First-principles data

formula, space group, functional, E_form [eV/atom]
monoclinic Cs3Na2TiAs3, C2/m, GGA-PBE, -0.58
orthorhombic LiCu3O4, Cmmm, r²SCAN, -0.94
tetragonal MnCoZn2, I4/mmm, r²SCAN, -0.14
Ba3Ni2TaO9, Cm, r2SCAN+U, -2.43
Ag2Fe2TeSe3, C2, HSE06, -0.35
monoclinic Li3Ni2MnO6, C2/m, r²SCAN, -1.80
KNaCoO3, Cmcm, r2SCAN+U, -1.40
L21 TbAu2In, -, r²SCAN, -0.80